Simulation summary

r2SCAN+rVV10 predicts that amorphous Si0.81Al0.12Zr0.07O0.496N0.963 (remark: a learned potential made the glass) has a harmonic heat capacity (500 K) of 0.896 J/(g K) and a harmonic heat capacity (600 K) of 0.957 J/(g K). r2SCAN+rVV10 gives amorphous Ge24Ga12Se64 (remark: a learned potential made the glass) a harmonic heat capacity (500 K) of 0.320 J/(g K) and a harmonic heat capacity (600 K) of 0.322 J/(g K). r2SCAN+rVV10 gives amorphous Sb25Ag5Se50Te20 (remark: a learned potential made the glass) a harmonic heat capacity (100 K) of 0.196 J/(g K), a harmonic heat capacity (150 K) of 0.221 J/(g K), a harmonic heat capacity (200 K) of 0.232 J/(g K), a harmonic heat capacity (250 K) of 0.237 J/(g K), a harmonic heat capacity (300 K) of 0.240 J/(g K) and a harmonic heat capacity (400 K) of 0.243 J/(g K). r2SCAN+rVV10 gives amorphous Ge40Te43S17 (remark: a learned potential made the glass) a harmonic heat capacity (100 K) of 0.199 J/(g K), a harmonic heat capacity (150 K) of 0.234 J/(g K), a harmonic heat capacity (200 K) of 0.251 J/(g K), a harmonic heat capacity (250 K) of 0.260 J/(g K), a harmonic heat capacity (300 K) of 0.265 J/(g K) and a harmonic heat capacity (400 K) of 0.271 J/(g K). r2SCAN+rVV10 predicts that amorphous 53.9ZnO-33.7GeO2-12.4Ga2O3 (mol%) (remark: a learned potential made the glass) has a harmonic heat capacity (500 K) of 0.585 J/(g K) and a harmonic heat capacity (600 K) of 0.606 J/(g K). r2SCAN+rVV10 predicts that amorphous Hf0.65Zr0.35O1.021N0.653 (remark: a learned potential made the glass) has a harmonic heat capacity (500 K) of 0.343 J/(g K) and a harmonic heat capacity (600 K) of 0.354 J/(g K). r2SCAN+rVV10 predicts that amorphous Ta61Zr39 oxide (remark: a learned potential made the glass) has a harmonic heat capacity (500 K) of 0.398 J/(g K) and a harmonic heat capacity (600 K) of 0.412 J/(g K). r2SCAN+rVV10 gives amorphous As5Se70Te25 (remark: a learned potential made the glass) a harmonic heat capacity (500 K) of 0.270 J/(g K) and a harmonic heat capacity (600 K) of 0.271 J/(g K).